{"compound": "Sc2InN3", "space_group": "C2/m, no. 12", "system": "ordering with C2/m symmetry, 50% of pairs unlike", "method": "DFT (PBE)", "energy per atom referenced to the C2/m-ordered phase with 44% unlike pairs [meV/atom]": 5.098}